## monoclinic HfO2(001) hydroxylated to 7.6 bridging OH/nm², reaction O-H* + O-SiH3* → (O)2SiH2* + H2 (later ligand exchange; following O-H* + SiH3(NiPr2) → O-SiH3* + HNiPr2; the grafted Si is bonded to one O of the surface), cell area 1.06 nm²
transition-state theory on RPBE//r2SCAN+rVV10 results
remark: r2SCAN+rVV10 missed its lab check on barriers; may be largely strain
decimal log of the per-second rate constant for surmounting the reaction barrier at 100 °C: 1.1
decimal log of the per-second rate constant for surmounting the reaction barrier at 200 °C: 3.3
decimal log of the per-second rate constant for surmounting the reaction barrier at 300 °C: 4.8
decimal log of the per-second rate constant for surmounting the reaction barrier at 400 °C: 5.8

## the reaction Ir(cod)(Cp)* → Ir(cyclo[CCHCHCHCH])(cod)* + H* on Ir(211) precovered with 7.7 CO per nm², 1.82 nm² cell, cod: 1,5-cyclooctadiene
RPBE//rev-vdW-DF2 results
remark: the saddle has no imaginary mode on a rigid slab; the barrier may be too low, as DFT didn't follow the whole path; the clean surface was searched harder than the layer; it binds differently on the clean surface; the clean surface's value is doubtful
ETS(covered) − ETS(clean), both relative to the gas phase: 1.81 eV

## Al1 C1 V2 (P6_3/mmc), V_Al–Cl complex, Cl in 3-fold V coordination
RPBE on rescaled r2SCAN geometries results
remark: not checked against measurements
binding energy of interstitial chlorine to the vacancy excluding ZPE (positive for attraction): 3.65 eV
Cl–vacancy binding energy (relative to interstitial Cl, positive for attraction, with r2SCAN ZPE correction): 3.67 eV

## (100)-oriented β-ZrF4 surface, reaction Zr(OiPr)* + 3 F* → Zr vacancy + ZrF3(OiPr)(g) at a top Zr atom (originally bonded to 6 F), 1.54 nm² supercell
RPBE//r2SCAN+rVV10 results
remark: not checked against measurements
desorption energy of the volatile etch product: 0.91 eV

## Ce-doped polar orthorhombic Hf0.5Zr0.5O2 (Pca2₁) with Ce on 12.5% of cation sites, (111) film, equibiaxial strain -2%, one SQS realization (Hf14Zr14Ce4O64), lowest unconstrained path found for polarization switching in 32 f.u.
HSE06 on r2SCAN+rVV10 geometries results
computed band gap (at the transition state): 4.0 eV

## gas-phase Mn(SiH3)(CO)4 fragmentation yielding Mn(CO)4 and SiH3
B2GP-PLYP-D3(BJ)//ωB97X-D3(BJ) results
remark: not checked against measurements; a ground state's spin is unsure; spin-contaminated
bond dissociation energy (BDE) at 0 K: 3.03 eV

## pristine (111) facet of Rh, ordered monolayer of the carboxylic acid C5H10O2 (R-COOH → RCOO* + ½ H2, R = butyl), surface density 5.36 molecules per nm², 1 in each cell
rev-vdW-DF2 results
remark: this kind of calculation missed its lab check
monolayer thickness d between the uppermost atoms of the uncoated substrate and of the molecules, neglecting H: 7.5 Å

## hydroxylated α-Al2O3 (0001) facet with bridge-bonded OH at a surface concentration of 15.3/nm², C atom (in C6H17HfN2O; bonded to 3 H and N; one of 2 alike) of the adsorbed product of the step O-Hf(NEtMe)3* + H2O → O-Hf(NEtMe)2(OH)* + HNEtMe (earlier: Hf(NEtMe)4 binds at O-H and loses NEtMe as HNEtMe), adsorbate coverage of 0.73 per nm²
HSE06 ΔSCF on r2SCAN+rVV10 geometries results
remark: not checked against measurements; the product may have lower forms
C 1s binding-energy shift relative to gas-phase Hf(NEtMe)4 (C bonded to 3 H and N), averaged over 4 atoms of this kind: -1.32 eV